formula, symmetry, method, result
Rh2TiHfSb2, #6, r²SCAN shifted to the HSE06 gap, index of refraction at 589 nm almost perpendicular to the ab-plane 5.03; refractive index at 589 nm in a direction 7° from the a axis 5.08; index of refraction along b at a wavelength of 589 nm 5.09
GaTcLi2H6, #8, r²SCAN shifted to the HSE06 gap, index of refraction along b at a wavelength of 589 nm 2.01; refractive index at 589 nm for light polarized almost perpendicular to the bc plane 2.03; index of refraction at 589 nm for light polarized 3° from the c-axis 2.71
NiKCs2F6, #139, r²SCAN+U shifted to the HSE06 gap, ordinary index no at 589 nm (E ⊥ c) 1.56; refractive index nc at 589 nm 1.60
C16H21NO2, #4, r²SCAN+rVV10 shifted to the HSE06 gap, index of refraction at 589 nm for light polarized perpendicular to the ab-plane 1.62; index of refraction along b at a wavelength of 589 nm 1.69; RI at 589 nm (along a) 1.77
InAgRb2Br6, #14, r²SCAN+rVV10 shifted to the HSE06 gap, refractive index at 589 nm in a direction 5° from the a axis 2.10; index of refraction along b at a wavelength of 589 nm 2.10; index of refraction at 589 nm almost perpendicular to the ab-plane 2.12
PuNaBr4, #12, r²SCAN+rVV10 shifted to the HSE06 gap, refractive index at 589 nm in a direction 16° from the a axis 1.74; index of refraction along b at a wavelength of 589 nm 1.80; index of refraction at 589 nm for light polarized 26° from the c-axis 1.82
NaGdTeS, R3m, r²SCAN+rVV10 shifted to the HSE06 gap, ordinary index no at 589 nm (E ⊥ c) 2.96; refractive index nc at 589 nm 2.61
Zr2Gd2O7, #12, r²SCAN shifted to the HSE06 gap, index of refraction at 589 nm for light polarized perpendicular to the ab-plane 1.88; index of refraction along b at a wavelength of 589 nm 1.90; RI at 589 nm (along a) 1.92
Sn2Ni2NbSc, #160, r²SCAN shifted to the HSE06 gap, ordinary index no at 589 nm (E ⊥ c) 5.28; refractive index nc at 589 nm 4.70
C7H12Li2O11S, #2, r²SCAN+rVV10 shifted to the HSE06 gap, refractive index at 589 nm in a direction 26° from the a axis 1.52; 589 nm refractive index along an indicatrix axis inclined at 56° to b 1.82; index of refraction at 589 nm for light polarized 19° from the c-axis 1.84
C13H14O3S, P-1, r²SCAN+rVV10 shifted to the HSE06 gap, refractive index at 589 nm in a direction 5° from the a axis 1.61; 589 nm refractive index along an indicatrix axis inclined at 24° to b 1.85; index of refraction at 589 nm for light polarized 10° from the c-axis 1.93
(NH4)2FeF5·H2O, #60, r²SCAN+U+rVV10 shifted to the HSE06 gap, RI at 589 nm (along a) 1.45; index of refraction along b at a wavelength of 589 nm 1.46; refractive index nc at 589 nm 1.49